First-principles data

Q: What does LAK give for KNaTaNbO6 [F-43m]?
A: The theoretical energy gap is 2.41 eV.

Q: What does GGA-PBEsol give for the (11-20) surface of GaAl2As3 [P3m1] (4.0 Å film)?
A: The average nearest-neighbor distance is 2.404 Å, the film thickness measured between the outermost atomic centers is 2.505 Å and the shortest nearest-neighbor distance is 2.400 Å.